Computed values

AM05 gives Si2Ge3C [Imm2, #44] a D(E) averaged from about 0.2 eV below to about 0.2 eV above EF of 0.047 states/eV per atom.

SOGGA predicts that Mg2WCu3 [P4/mmm] has a D(E) averaged from about 0.2 eV below to about 0.2 eV above EF of 0.428 states/eV per atom.

LDA gives NaMoO2 [R-3m] a D(E) averaged from about 0.2 eV below to about 0.2 eV above EF of 0.255 states/eV per atom and an average vF of 6.377 10⁵ m/s.

optB88-vdW gives Hf3Se4Te2 [C2/m, #12] (-4.5% biaxial strain in the (100) plane, other dimensions held) a D(E) averaged from about 0.2 eV below to about 0.2 eV above EF of 0.184 states/eV per atom, a strain-induced change in total energy of 38.33 meV per atom and a mean in-plane stress σ∥ (positive = tensile) of -5.349 GPa.